Calculated properties

With r2SCAN+rVV10, we obtain for TiSe in P2₁/m an unscreened free-electron (Drude) plasma energy of 2.27 eV, a minimum unscreened plasma energy over polarizations of 1.40 eV, a lowest bulk plasmon energy of 20.50 eV, a −Re(ε)/Im(ε) at a wavelength of 633 nm of 0.01, a solar absorptance of an opaque sample of 53 % and a T_lum (film thickness 10 nm) of 42 %.

With r2SCAN, we obtain for Sr4PdPt in I41/amd an unscreened free-electron (Drude) plasma energy of 1.76 eV, a lowest bulk plasmon energy of 5.37 eV, a −Re(ε)/Im(ε) at a wavelength of 633 nm of 0.88, a solar absorptance of an opaque sample of 42 %, a T_lum (film thickness 10 nm) of 49 % and a hyperbolic spectral bandwidth Δ(ħω) of 0.00 eV.

Calculations on MgNb₂Rh₂ in P4/mbm with r2SCAN yield an unscreened free-electron (Drude) plasma energy of 3.62 eV, a minimum unscreened plasma energy over polarizations of 3.13 eV, a lowest bulk plasmon energy of 13.14 eV, a solar absorptance of an opaque sample of 42 %, a T_lum (film thickness 10 nm) of 19 % and a hyperbolic spectral bandwidth Δ(ħω) of 0.00 eV.

With r2SCAN+rVV10, we obtain for LaAc₂ThP₄ in P2/m an unscreened free-electron (Drude) plasma energy of 3.40 eV, a minimum unscreened plasma energy over polarizations of 3.33 eV, a lowest bulk plasmon energy of 1.04 eV, an optical transparency window width ΔE above the plasmon of 0.38 eV, a solar absorptance of an opaque sample of 66 % and a T_lum (film thickness 10 nm) of 48 %.

With r2SCAN, we obtain for Ba₂PtAu₃Sn₄ in P-4m2 an unscreened free-electron (Drude) plasma energy of 4.70 eV, a minimum unscreened plasma energy over polarizations of 3.07 eV, a lowest bulk plasmon energy of 11.26 eV, a −Re(ε)/Im(ε) at a wavelength of 633 nm of 0.39, a solar absorptance of an opaque sample of 39 % and a T_lum (film thickness 10 nm) of 34 %.

With r2SCAN, we obtain for Pd6GaAl2 in P42/mnm an unscreened free-electron (Drude) plasma energy of 5.33 eV, a minimum unscreened plasma energy over polarizations of 4.77 eV, a lowest bulk plasmon energy of 15.11 eV, a −Re(ε)/Im(ε) at a wavelength of 633 nm of 0.59, a solar absorptance of an opaque sample of 32 % and a T_lum (film thickness 10 nm) of 35 %.

Calculations on Ru₆Ga₅Ge in Cmmm with r2SCAN yield an unscreened free-electron (Drude) plasma energy of 6.62 eV, a minimum unscreened plasma energy over polarizations of 6.09 eV, a lowest bulk plasmon energy of 1.84 eV, an optical transparency window width ΔE above the plasmon of 0.00 eV, a solar absorptance of an opaque sample of 37 % and a T_lum (film thickness 10 nm) of 42 %.

With r2SCAN, we obtain for SrPtAuAl₅ in Imm2 an unscreened free-electron (Drude) plasma energy of 5.08 eV, a minimum unscreened plasma energy over polarizations of 4.78 eV, a lowest bulk plasmon energy of 14.52 eV, a solar absorptance of an opaque sample of 41 %, a T_lum (film thickness 10 nm) of 20 % and a hyperbolic spectral bandwidth Δ(ħω) of 0.00 eV.

With r2SCAN, we obtain for Ag₃Ti₃S₈ in R-3m an unscreened free-electron (Drude) plasma energy of 1.75 eV, a minimum unscreened plasma energy over polarizations of 1.48 eV, a lowest bulk plasmon energy of 19.09 eV, a solar absorptance of an opaque sample of 63 %, a T_lum (film thickness 10 nm) of 41 % and a hyperbolic spectral bandwidth Δ(ħω) of 0.00 eV.

Calculations on Sc4SbSe2S in P2/m with r2SCAN yield an unscreened free-electron (Drude) plasma energy of 3.56 eV, a minimum unscreened plasma energy over polarizations of 3.00 eV, a lowest bulk plasmon energy of 17.72 eV, a solar absorptance of an opaque sample of 53 %, a T_lum (film thickness 10 nm) of 54 % and a hyperbolic spectral bandwidth Δ(ħω) of 0.21 eV.

With r2SCAN, we obtain for TiAl in Cmcm an unscreened free-electron (Drude) plasma energy of 4.15 eV, a minimum unscreened plasma energy over polarizations of 3.03 eV, a lowest bulk plasmon energy of 16.78 eV, a solar absorptance of an opaque sample of 46 %, a T_lum (film thickness 10 nm) of 26 % and a hyperbolic spectral bandwidth Δ(ħω) of 0.00 eV.

With r2SCAN, we obtain for SrMg2Pt4Ge4 in I-42m an unscreened free-electron (Drude) plasma energy of 3.17 eV, a minimum unscreened plasma energy over polarizations of 2.95 eV, a lowest bulk plasmon energy of 15.56 eV, a solar absorptance of an opaque sample of 53 %, a T_lum (film thickness 10 nm) of 24 % and a hyperbolic spectral bandwidth Δ(ħω) of 0.00 eV.

Calculations on La₂Pt₆GaB in I4mm with r2SCAN yield an unscreened free-electron (Drude) plasma energy of 3.57 eV, a lowest bulk plasmon energy of 13.16 eV, a −Re(ε)/Im(ε) at a wavelength of 633 nm of 0.23, a solar absorptance of an opaque sample of 41 %, a T_lum (film thickness 10 nm) of 21 % and a hyperbolic spectral bandwidth Δ(ħω) of 0.00 eV.

With r2SCAN, we obtain for HfRh4Zn2Sn in P4/mmm an unscreened free-electron (Drude) plasma energy of 3.36 eV, a minimum unscreened plasma energy over polarizations of 3.23 eV, a lowest bulk plasmon energy of 16.89 eV, a solar absorptance of an opaque sample of 47 %, a T_lum (film thickness 10 nm) of 19 % and a hyperbolic spectral bandwidth Δ(ħω) of 0.00 eV.

With r2SCAN, we obtain for MnFePd₆ in P4/mmm an unscreened free-electron (Drude) plasma energy of 5.66 eV, a minimum unscreened plasma energy over polarizations of 5.52 eV, a lowest bulk plasmon energy of 7.77 eV, a −Re(ε)/Im(ε) at a wavelength of 633 nm of 0.36, a solar absorptance of an opaque sample of 34 % and a T_lum (film thickness 10 nm) of 20 %.

Calculations on Sc₂AgSi₂ in P4/mbm with r2SCAN yield an unscreened free-electron (Drude) plasma energy of 3.66 eV, a minimum unscreened plasma energy over polarizations of 3.50 eV, a lowest bulk plasmon energy of 15.67 eV, a solar absorptance of an opaque sample of 49 %, a T_lum (film thickness 10 nm) of 28 % and a hyperbolic spectral bandwidth Δ(ħω) of 0.00 eV.

Calculations on CaIrGeSi₂ in I4mm with r2SCAN yield an unscreened free-electron (Drude) plasma energy of 4.24 eV, a minimum unscreened plasma energy over polarizations of 4.04 eV, a lowest bulk plasmon energy of 17.46 eV, a −Re(ε)/Im(ε) at a wavelength of 633 nm of 0.42, a solar absorptance of an opaque sample of 40 % and a T_lum (film thickness 10 nm) of 30 %.

Calculations on LaCeHgO2 in I4mm with r2SCAN yield an unscreened free-electron (Drude) plasma energy of 3.07 eV, a minimum unscreened plasma energy over polarizations of 1.68 eV, a lowest bulk plasmon energy of 12.82 eV, a solar absorptance of an opaque sample of 57 %, a T_lum (film thickness 10 nm) of 69 % and a hyperbolic spectral bandwidth Δ(ħω) of 0.05 eV.

With r2SCAN, we obtain for Sc5PdCu4 in P4/mmm an unscreened free-electron (Drude) plasma energy of 5.06 eV, a minimum unscreened plasma energy over polarizations of 4.16 eV, a lowest bulk plasmon energy of 12.71 eV, a −Re(ε)/Im(ε) at a wavelength of 633 nm of 0.53, a solar absorptance of an opaque sample of 39 % and a T_lum (film thickness 10 nm) of 55 %.

With r2SCAN, we obtain for CdMo6Se8 in R-3 an unscreened free-electron (Drude) plasma energy of 1.32 eV, a lowest bulk plasmon energy of 21.31 eV, a solar absorptance of an opaque sample of 60 %, a T_lum (film thickness 10 nm) of 28 %, a hyperbolic spectral bandwidth Δ(ħω) of 0.00 eV and an absorptive part ε_2 of the interband dielectric function averaged from 800 to 2500 nm of 8.4.

Calculations on Ir₃Te₄Se₂ in C2/m with r2SCAN yield an unscreened free-electron (Drude) plasma energy of 2.01 eV, a minimum unscreened plasma energy over polarizations of 1.45 eV, a lowest bulk plasmon energy of 20.40 eV, a solar absorptance of an opaque sample of 55 %, a T_lum (film thickness 10 nm) of 25 % and a hyperbolic spectral bandwidth Δ(ħω) of 0.08 eV.

With r2SCAN, we obtain for SrZn₁₁Al in C2/m an unscreened free-electron (Drude) plasma energy of 5.58 eV, a minimum unscreened plasma energy over polarizations of 4.66 eV, a lowest bulk plasmon energy of 12.07 eV, a −Re(ε)/Im(ε) at a wavelength of 633 nm of 0.61, a solar absorptance of an opaque sample of 25 % and a T_lum (film thickness 10 nm) of 11 %.

With r2SCAN+rVV10, we obtain for Sr₂PtBr in P2₁/m an unscreened free-electron (Drude) plasma energy of 2.41 eV, a minimum unscreened plasma energy over polarizations of 1.23 eV, a lowest bulk plasmon energy of 1.30 eV, an optical transparency window width ΔE above the plasmon of 0.00 eV, a solar absorptance of an opaque sample of 64 % and a T_lum (film thickness 10 nm) of 54 %.

With r2SCAN, we obtain for La₃NiC₄ in C2/m an unscreened free-electron (Drude) plasma energy of 3.22 eV, a minimum unscreened plasma energy over polarizations of 2.69 eV, a lowest bulk plasmon energy of 13.12 eV, a −Re(ε)/Im(ε) at a wavelength of 633 nm of 0.46, a solar absorptance of an opaque sample of 47 % and a T_lum (film thickness 10 nm) of 48 %.